Calculated properties

crystal & case & theory & remark & diffusion barrier of the Al_CuV_Cu pair along [$\bar{1}$01] [eV] & diffusion barrier of the Al_CuV_Cu pair along [1$\bar{2}$1] [eV] \\
\hline
Al diffusion along the coincidence interface of Cu(111) with Ta-terminated trigonal Ta2N(0001) & 13:9 lattice match, 13.9° rotation, strains of -1.2% and -1.2% in Ta$_2$N & RPBE & the same calculation in r2SCAN missed its lab check; an idealized interface & 1.03 & 1.03 \\